First-principles data

At the rev-vdW-DF2 level, the band of the bend of OH bonded to Ga (mixed with the bend of OH bonded to Ga and In; bend of OH bonded to two Zn; one mode per cell) at the reacting site after the step O-AlCl2* + H2O → O-AlCl(OH)* + HCl (earlier: AlCl3 monomer binds at O-H and loses Cl as HCl) on amorphous InGaZnO₄ with 6.9 OH/nm² (slab model with a cell area of 1.2 nm²) (remark: not checked against measurements; one small patch, and a learned potential made the glass; the product may have lower forms) shows an out-of-plane IR intensity per cell of 7.3 km/mol.